Calculations on CaNi2Ge2 (I4/mmm) with r2SCAN+rVV10 yield a net magnetization of 0.0 μ_B/atom. With r2SCAN-L, we obtain for PaCu2Ga2 (I4/mmm) a net magnetization of 0.0 μ_B/atom. Calculations on Y$_{11}$Pd$_4$Cd$_9$ (Cmmm, no. 65) with DFT (r2SCAN) yield a net magnetization of 0.0 μ_B/atom. Calculations on ScAgSn$_2$ (P4/mmm, no. 123) with DFT (r2SCAN) yield a net magnetization of 0.0 μ_B/atom. Calculations on Y$_{27}$NiB$_{53}$ (P$\bar{6}$m2, no. 187) with DFT (r2SCAN) yield a net magnetization of 0.0 μ_B/atom. Calculations on BaLa$_2$O$_2$ (I4/mmm, no. 139) with DFT (r2SCAN) yield a net magnetization of 0.0 μ_B/atom. With DFT (PBEsol), we obtain for TiCo (Pm-3m) (remark: the magnetic order is undecided) a net magnetization of 0.4 μ_B/atom. With DFT (r2SCAN), we obtain for RuPt$_8$Ga$_7$Sn$_8$ (F$\bar{4}$3m, no. 216) a net magnetization of 0.0 μ_B/atom.